First-principles data

In$_2$SnSe$_2$Te$_2$, sheet by r2SCAN meta-GGA → DOS within ~0.2 eV of E$_F$ 0.298 states/eV per atom
AgAsSe$_2$ in R-3m, no. 166, at a pressure of 1.5 GPa by PW91 → DOS within ~0.2 eV of E$_F$ 0.119 states/eV per atom
AlCu$_3$Ni$_2$ in Pm, no. 6, (001) plane strained biaxially by -1.2% by PET-OMat-S (machine-learned potential) → strain energy 3.297 meV atom⁻¹, mean in-plane stress (negative in compression) -3.812 GPa
cubic BaSnO3 in Pm-3m by SCAN → theoretical minimum direct band gap 1.855 eV; vs lab value: smallest direct gap = 3.5 eV (cubic perovskite, approximate)
HgCdSSe in P3m1, no. 156 by PBEsol+D3 → elastic modulus C$_{33}$ 89.57 GPa, elastic modulus C$_{44}$ 11.72 GPa, Poisson's ratio (Voigt–Reuss–Hill average) 0.409, aggregate compressional wave velocity V$_P$ 3.622 km s⁻¹, S-wave velocity of the polycrystalline material 1.423 km s⁻¹, Debye characteristic temperature from elastic data 162.9 K
K2SbNbO6 in P4/mmm by GW (G0W0 from PBE) → theoretical bandgap energy 1.88 eV
Al$_6$P$_5$N in P31m, no. 157 by GGA-PBE (remark: doubtful: it includes the strain energy of another functional's geometry) → E$_{form}$ -0.68 eV/atom
Mo$_3$LiSe$_6$ in P-3m1, no. 164 by DFT-LDA → DOS within ~0.2 eV of E$_F$ 0.538 states/eV per atom
ZnCl2 in R-3m, at 0.5 GPa by PBE+D3(BJ) → lowest optical phonon frequency at Γ (imaginary shown as negative) 122.9 cm-1, relative permittivity ε$_r$ (electronic contribution, averaged over directions) 3.623
V$_4$HfS$_5$Se$_5$ in P3m1, no. 156 by PBE+D3(BJ) → cell volume per atom 18.5 Å³ per atom
clinopyroxene MnCaGe$_2$O$_6$ by r2SCAN meta-GGA → net spin moment 0.00 μB/atom
Al$_6$N$_3$AsP$_2$ in P31m, no. 157 by DFT-LDA → E$_{form}$ -0.77 eV/atom